Ag₂Rb₅KBr₄ (C2/m, no. 12), -0.75% [100] uniaxial strain by DFT-HSE06 → effective mass of electrons 0.62 m_0
B-type Gd₂O₃ by DFT-PBEsol (remark: doubtful) → effective mass of electrons 3.65 m_0
Sn₂Ni₂VY (R3m, no. 160) by LAK → effective mass of electrons 0.79 m_0
In₂LaNaI₆ (R3, no. 146) by DFT-PBEsol (remark: doubtful: two programs disagree under PBEsol) → effective mass of electrons 3.95 m_0
RhPbNaH₆ (F4̄3m, no. 216) by AM05 → effective mass of electrons 0.47 m_0
GaAgMg₂Te₃Se (Cm, no. 8) by DFT-PBEsol → effective mass of electrons 0.12 m_0
C₂H₈CdN₂O₄Te₂ (P2₁/c, no. 14), under 8 GPa by N12 → effective mass of electrons 1.15 m_0
Ta₂Se₅ (Pmmn, no. 59), ε_biax = -1% in the (001) plane by rVV10 → effective mass of electrons 0.46 m_0